Calculated properties

[r2SCAN+SOC] VMo4 (space group C2/m): volume per atom = 15.1 Å³/atom
[r2SCAN+D3(BJ)] SnPtS3Se (space group Cm, no. 8), antimony-for-selenium substitution (next to 3 Sn), on 1 of 6 sublattice sites: substitutional energy = 2.05 eV
[DFT (PBEsol)] Cu2Si (space group P-62m, no. 189): lowest zone-centre optic mode frequency (negative when imaginary) = 87.24 cm^-1
[r2SCAN meta-GGA] HfFeIrGa (space group F-43m, no. 216): lattice constant a = 6.149 Å, ρ_calc = 14.18 g/cm³, mean distance to the closest neighbouring atom = 2.663 Å, closest atom–atom distance = 2.663 Å
[HSE06 hybrid DFT] AgCu3Al3 (space group R3m), (11-20) surface, 5.5 Å film (remark: doubtful: the cells may differ in a second way, such as a distortion that only some of them made, so their differences needn't come from the stated change): density of states within about 0.2 eV of the Fermi energy = 0.275 states/eV per atom
[HISS] Hf6Ta2Si2GeC (space group C2, no. 5): volume per atom = 17.0 Å³/atom
[DFT-LDA] Ga5Al2P7 (space group R3m, no. 160), neutral phosphorus on the gallium site (site 4 of 5), 42-site supercell, all Δμ = 0 relative to the elemental phases (remark: doubtful: it includes the strain energy of another functional's geometry): formation enthalpy = 2.69 eV
[HSE06 hybrid DFT] Ag4Zn (space group C2/m), (001) surface, 9.0 Å film: calculated bandgap energy = 0.00 eV